First-principles data

When Ga vacancy near the interface of coherently strained Al0.25Ga0.75N on GaN(0001) (in GaN, 4.2 Å from interface 2 (GaN (000-1), N face, against Al0.25Ga0.75N), 4 N neighbours) is calculated with hybrid DFT (HSE06) (remark: one site in one model; the defect moves or rebonds away from this site; includes a wider rearrangement of the stack; this method missed its lab check; includes rebonding), the mass-weighted displacement ΔQ between charge states +3 and 0 is 11.7 amu^½ Å. When a Hf atom (bonded to 4 O at 1.95 to 2.09 Å and 2 F at 2.11 to 2.24 Å; bonded to the added F; 0.6 Å into the amorphous HfO2 from the interface) at an O vacancy with added 2 F (charge 0; 0.8 Å into the amorphous HfO2 from the interface) in a stack of amorphous HfO2 on amorphous SiO2 is calculated with r2SCAN ΔSCF on HSE06 geometries (remark: atoms' shifts narrowly missed their lab check; one small model of the interface; includes a wider rearrangement of the stack; the frozen core made Hf's shifts 21% too large in test molecules), the Hf 4f core-level shift with respect to the mean binding energy in the interior of a-HfO2 without the defect is 0.61 eV.